DFT results

r²SCAN gives the (11-20) surface of hexagonal ScSH in #187 (film thickness 3.5 Å) a computed E_g^dir of 0.744 eV.
r2SCAN+rVV10 predicts that the (001) surface of CdZrF6 in Fm-3m (12.7 Å film) has a computed E_g^dir of 6.316 eV.